formula, case, method, remark, result
the reaction SiH2Cl2* → SiH2Cl* + Cl* on Co/Si-terminated CoSi(100) precovered with 20.5 Co per nm², 1.17 nm² cell, rev-vdW-DF2, this method missed its lab check on clean surfaces' barriers; the saddle is mainly another motion than the bond's breaking; further bonds break past the saddle, energy of the activated complex relative to the reactant in the gas phase -0.59 eV
the reaction Ru(cymene)(chd)* → Ru(cymene)* + chd* on Ru(0001) precovered with 5.0 H per nm², "1.59 nm² cell, chd: 1,3-cyclohexadiene, cymene: p-cymene", optB88-vdW//rev-vdW-DF2, "the same calculation in rev-vdW-DF2 missed its lab check on clean surfaces' barriers; the search may have missed a lower arrangement of the layer; the path may rise further; any barrier to entering the layer is left out; only an estimate, as no saddle converged", energy of the activated complex relative to the reactant in the gas phase -0.52 eV
reaction RuO4* → RuO3* + O* on Al-terminated RuAl(100) precovered with 16.7 O per nm², surface cell area 1.07 nm², optB88-vdW//rev-vdW-DF2, the same calculation in rev-vdW-DF2 missed its lab check on clean surfaces' barriers; the layer has a lower arrangement that the search missed; the surface itself rearranges; the layer rearranges into a lower form than its reference; a reactant or product has no intact minimum, energy of the activated complex relative to the reactant in the gas phase -3.96 eV
surface reaction cyclo[CH2CH2CH2CH2CH2CH2](ads) → cyclo[CH2CH2CH2CH2CH2CH](ads) + H(ads) on Mo(111), -, RPBE//rev-vdW-DF2, -, energy of the activated complex relative to the reactant in the gas phase 1.09 eV
SiHI3* ⟶ SiHI2* + I* dissociation on the mixed Ru/Si-terminated (110) facet of RuSi (CsCl type), -, RPBE//rev-vdW-DF2, it probably has a faster way to split; DFT didn't follow the whole path, energy of the activated complex relative to the reactant in the gas phase 0.46 eV
SiH3N(C(CH3)(NCH(CH3)2))(CH(CH3)2)* → SiH2N(C(CH3)(NCH(CH3)2))(CH(CH3)2)* + H* on Si-terminated CoSi2(111), -, RPBE//rev-vdW-DF2, -, energy of the activated complex relative to the reactant in the gas phase 1.43 eV
reaction Ni(iPr-amd)2* → Ni(CH3CH(CH3)NC(CH2)NCH(CH3)CH3)(iPr-amd)* + H* on Ni/Si-terminated NiSi(111) precovered with 2.6 Si per nm², "1.54 nm² cell, iPr-amd: N,N'-diisopropylacetamidinate", rev-vdW-DF2, this method missed its lab check on clean surfaces' barriers, energy of the activated complex relative to the reactant in the gas phase -0.86 eV
elementary step AlH2(CH2CHCH2)* → AlH(CH2CHCH2)* + H* at the Al/Ir-terminated (110) surface of IrAl, -, optB88-vdW//rev-vdW-DF2, the same calculation in rev-vdW-DF2 missed its lab check, energy of the activated complex relative to the reactant in the gas phase -3.42 eV
reaction Al(C2H5)3* → Al(C2H5)2* + C2H5* on Al-terminated θ-CuAl2(001) precovered with 2.2 dmap per nm², "1.83 nm² cell, dmap: 1-dimethylamino-2-propoxide", RPBE//rev-vdW-DF2, "the layer rearranges into a higher form than its reference, and a lower one may exist", energy of the activated complex relative to the reactant in the gas phase 1.24 eV
the reaction AlCl2I* → AlClI* + Cl* on Al/Rh-terminated RhAl(110), -, RPBE//rev-vdW-DF2, the saddle has no imaginary mode on a rigid slab, energy of the activated complex relative to the reactant in the gas phase -1.21 eV
reaction Ti(CH3CH(CH3)O)4* → Ti(CH3CH(CH3)O)3* + CH3CH(CH3)O* on Si-terminated C49-TiSi2(021) (axes a < c < b), -, RPBE//rev-vdW-DF2, -, energy of the activated complex relative to the reactant in the gas phase 0.87 eV
dissociation of adsorbed RhCl(PF3)2 into adsorbed Rh(PF3)2 and Cl on H-precovered Rh(111) (5.1 H atoms per nm²), surface cell area 1.57 nm², optB88-vdW//rev-vdW-DF2, the same calculation in rev-vdW-DF2 missed its lab check on clean surfaces' barriers, energy of the activated complex relative to the reactant in the gas phase -3.22 eV; ΔE_TS relative to the clean surface (gas-phase reference for both) 0.11 eV